DFT results

Within PBEsol, the (10-10) facet of Ta4W2Mo3 intermetallic in P-3m1, no. 164 (15.6 Å film) is found to have an E_surf of 3.49 J m⁻². Within r²SCAN, the (001) facet of Pt2Ni intermetallic in I4/mmm, no. 139 (5.5 Å film) is found to have an E_surf of 1.80 J m⁻². The (10-11) facet of W7Ni6 intermetallic in R-3m, no. 166 (12.2 Å film) was studied in r2SCAN+rVV10, where its E_surf equals 3.59 J m⁻². the (010) Zr2VCN2 surface in Imm2, no. 44 (6.7 Å film) was studied in r²SCAN (remark: doubtful: it includes the strain energy of another functional's geometry), where its E_surf equals 1.23 J m⁻². Within r²SCAN, the (101) facet of SrSc2In3 intermetallic in P4/mmm, no. 123 (10.4 Å film) is found to have an E_surf of 0.97 J m⁻². The (100) surface of AgInSe2 in Pna21 (3.7 Å film) was studied in HSE06, where its E_surf equals 0.25 J m⁻². The (100) facet of Mn5ZnGa2 intermetallic in I4/mmm, no. 139 (9.4 Å film) was studied in PBEsol (remark: doubtful), where its E_surf equals 2.07 J m⁻². Within PBEsol, the (010) surface of InGa2PSb2 in Cm (6.4 Å film) is found to have an E_surf of 0.56 J m⁻². Within HSE06, the (010) facet of triiron boride (Fe3B) in Pnma, no. 62 (13.0 Å film) (remark: doubtful: it includes the strain energy of another functional's geometry) is found to have an E_surf of 2.40 J m⁻². Within HSE06, the (10-10) facet of MgFe2 intermetallic in P63/mmc, no. 194 (8.3 Å film) (remark: doubtful: it includes the strain energy of another functional's geometry) is found to have an E_surf of 1.22 J m⁻². Within vdW-DF2, the (100) facet of IrCu8 intermetallic in I4/mmm, no. 139 (7.6 Å film) is found to have an E_surf of 1.35 J m⁻². The (010) surface of CuInSTe in Cc (8.2 Å film) was studied in PBEsol, where its E_surf equals 0.39 J m⁻². The (111) facet of Cu3Sn intermetallic in Pm-3m, no. 221 (11.0 Å film) was studied in r²SCAN, where its E_surf equals 0.80 J m⁻². Within r²SCAN, the (100) surface of Nb7Mo in I4/mmm (4.6 Å film) is found to have an E_surf of 2.35 J m⁻². The (100) facet of Mg4Zr5 intermetallic in I4/mmm, no. 139 (14.1 Å film) was studied in LDA (remark: doubtful: it includes the strain energy of another functional's geometry), where its E_surf equals 1.66 J m⁻². Within PET-OMat-S (machine-learned potential), the (001) facet of YNiAl3 intermetallic in Pnma, no. 62 (10.6 Å film) is found to have an E_surf of 1.52 J m⁻². Within PET-OMat-S (machine-learned potential), the (101) facet of iron indium selenide (FeIn2Se4) in I-42m, no. 121 (10.3 Å film) is found to have an E_surf of 0.34 J m⁻². The (010) facet of scandium niobium boride (ScNb2B4) in Immm, no. 71 (6.7 Å film) was studied in r²SCAN, where its E_surf equals 3.86 J m⁻². the (11-20) Ga2AlB2As5 surface in R3m, no. 160 (7.5 Å film) was studied in HSE06 (remark: doubtful: it includes the strain energy of another functional's geometry), where its E_surf equals 0.52 J m⁻². Within r2SCAN+rVV10, the (10-10) facet of Cu4Zn3Al2 intermetallic in P-3m1, no. 164 (3.6 Å film) (remark: doubtful: it includes the strain energy of another functional's geometry) is found to have an E_surf of 1.67 J m⁻². Within HSE06, the (101) facet of strontium beryllium phosphide (SrBe2P2) in I4/mmm, no. 139 (10.5 Å film) is found to have an E_surf of 0.74 J m⁻². Within MACE-MPA-0 (machine-learned potential), the (10-10) facet of Zr2Ta3Ir intermetallic in P63/mmc, no. 194 (4.8 Å film) is found to have an E_surf of 1.92 J m⁻². Within PBEsol+D3(BJ), the (100) Al2PAs surface in Pmn21, no. 31 (7.9 Å film) (remark: doubtful: it includes the strain energy of another functional's geometry) is found to have an E_surf of 1.09 J m⁻². the (100) C49 hafnium digermanide surface (9.5 Å film) was studied in r²SCAN (remark: doubtful: the cell's symmetry or starting geometry may have kept it from a lower structure), where its E_surf equals 1.71 J m⁻².